Calculated properties

## CuSnO2 (space group P4mm), sheet, 2 layers
PBE+U results
remark: doubtful
average DOS within approximately ±0.2 eV of the Fermi level: 0.348 states/eV per atom